compound & space group & case & functional & remark & result \\
\hline
adsorbate-free ($\bar{1}$11) face of monoclinic-phase HfO$_2$ & - & gain peak (mostly the antisymmetric deformation of CH3 bonded to Si) in the infrared difference spectrum (after less before, reacting groups only, field normal to the surface, 20 cm-1 line width) of the step SiMe3Cl → SiMe3* + Cl*, cell area 1.3 nm² & r²SCAN+rVV10 & not checked against measurements; the product may have lower forms & gain in integrated IR intensity per cell, taken as that of one line of matching height 4.3 km/mol \\
In_2 on clean GaAs(110) & - & minimum-energy configuration found, non-reacted with the surface & GGA-PBEsol & the same calculation in r2SCAN+rVV10 missed its lab check; the flat form isn't level & energy released per atom when isolated adatoms aggregate into the cluster (positive if exothermic) 0.19 eV; energy to remove one atom from the cluster as an isolated adatom 0.37 eV; cluster binding energy per atom with respect to atoms in vacuum (> 0 if bound) 2.26 eV \\
zinc-blende GaSb & F-43m & interstitial Mg, charge +2 & PBEsol (partly with r²SCAN force constants) + T-matrix & not checked against measurements; the defect's scattering is probably a little low; a charged defect's resonance can depend on the cell's size; the host's gap nearly or wholly closes in this functional & minimum resonant phonon-scattering frequency, sharp or broad, from the phase shifts δ(ω) 2.5 THz \\
adsorbate-free InP(110) & - & etch step CH3F(g) → CH3 (on 1 P) + F (on 1 In) (CH3F breaking its C-F bond), 1.47 nm² surface cell & HSE06-D3(BJ)//r²SCAN+rVV10 & not checked against measurements & adsorption energy before reaction (negative if bound) -0.44 eV; reaction energy from the separated reactants to the product -1.57 eV \\
the gas-phase ligand exchange WH3(O)Cl + SiH4 → WH4(O) + SiH3Cl & - & - & transition-state theory with Eckart tunneling on PBE0-D3(BJ)//ωB97X-D3(BJ) & not checked against measurements & decadic logarithm of the reaction rate constant in cm³ per molecule per second at 100 °C in the high-pressure limit -23.9; decadic logarithm of the reaction rate constant in cm³ per molecule per second at 200 °C in the high-pressure limit -20.9; decadic logarithm of the reaction rate constant in cm³ per molecule per second at 300 °C in the high-pressure limit -19.3; decadic logarithm of the reaction rate constant in cm³ per molecule per second at 400 °C in the high-pressure limit -18.4 \\
clean h-La$_2$O$_3$(0001) surface & - & C atom (bonded to 3 H and C; one of 2 alike) of intact adsorbed acetylacetone (enol), coverage = 0.83/nm2 & HSE06 ΔSCF on r²SCAN+rVV10 geometries & its lab check passed, but had no case like this; at best metastable, as a reacted form is lower; a little less sure, as it converged slowly & binding energy E$_b$ of the carbon 1s level with respect to the vacuum level of the surface without adsorbates (calibrated to one measured line) 289.51 eV \\
wurtzite GaN & P6$_3$mc & fluorine–lithium defect pair (F$_\text{i}$–Li$_\text{Ga}$), charge -1, atom: F with 1 N at 1.49 Å and 1 Li at 1.75 Å, part of the defect & r²SCAN ΔSCF & such values missed their lab check, which had only other elements & F 1s XPS chemical shift vs. F on the N site (q = +2) -1.64 eV; initial-state component of the F 1s XPS chemical shift, referenced to fluorine substituting for nitrogen in the +2 charge state -1.53 eV; final-state contribution to the F 1s core-level shift relative to F on the N site in charge state +2 -0.11 eV \\
rutile O$_2$Ti & P4$_2$/mnm & osmium substitutional on titanium (Os$_\text{Ti}$), charge +4, atom: Ti with 6 O at 1.87 to 2.13 Å, 3.7 Å from the defect & HSE06 ΔSCF on r²SCAN geometries & such values missed their lab check, which had only other elements & Ti 2p core-level shift relative to the perfect crystal -0.12 eV \\
intermediate of the gas-phase ligand exchange Rh(acac)(cod) + SiCl4 → Rh(cod)Cl + SiCl3OC(CH3)(CHC(CH3)(O)) & - & singlet, with both the old and the new bonds; acac: acetylacetonate, cod: 1,5-cyclooctadiene & ωB97M-V//ωB97X-D3(BJ) & not checked against measurements & enthalpy change from the free reactants at 298 K 15.2 kJ mol⁻¹ \\
one F atom replacing one O atom in amorphous In-Ga-Zn oxide (In:Ga:Zn atomic ratio 5:1:3) & - & O site, d(O–Zn) = 1.91, 1.98 Å and d(O–In) = 2.16, 2.23 Å in the pristine structure & HSE06 & a learned potential made the glass; not checked against measurements; one site in one model & Fermi level, counted upwards from the conduction band minimum, at which the ion takes two electrons and parts into a neutral O vacancy and a distant ion (charge +1) 0.64 eV \\
(2×1)-reconstructed Ge(100) with SH/H-capped dimers (one of each per dimer), every SH on the same side of the row & - & etch step (*Ge)2(*GeH)Ge(SH) + H2O(g) → (*Ge)2Ge(OH)(SH) + *GeH2 (H2O breaking the Ge-Ge dimer bond), site Ge coordinated initially by S (2.26 Å) plus Ge (2.45, 2.46, 2.50 Å), 1.28 nm² surface cell & transition-state theory on r²SCAN+rVV10 & this method missed its lab check on barriers & log10 of the rate of passing over the activation barrier in s⁻¹ per available site, gas reactant at 1 Torr, 25 °C -13.5; log10 of the rate of passing over the activation barrier in s⁻¹ per available site, gas reactant at 1 Torr, 250 °C -6.9; log10 of the rate of passing over the activation barrier in s⁻¹ per available site, gas reactant at 1 Torr, 600 °C -3.3; log10 of the surface reaction rate constant in s⁻¹ at 25 °C, from the adsorbed state -9.5; log10 of the surface reaction rate constant in s⁻¹ at 250 °C, from the adsorbed state -0.5; log10 of the surface reaction rate constant in s⁻¹ at 600 °C, from the adsorbed state 4.3 \\
bare β-Ga2O3(010) & - & ordered monolayer of the amine C4H11N (R-NH2 → RNH2*, R = butyl) & r²SCAN+rVV10 on rev-vdW-DF2 geometries & this kind of calculation missed its lab check; at one density or more, includes a rearrangement of the surface & most favourable monolayer density in terms of energy per molecule (of 1.46, 2.91 and 4.37) 1.46 molecules/nm² \\